First-principles data

We ran SCAN on c-HfO₂ (remark: doubtful: it includes the strain energy of another functional's geometry) and found that its relative total energy (P21/c phase taken as zero) is 89.43 meV atom⁻¹.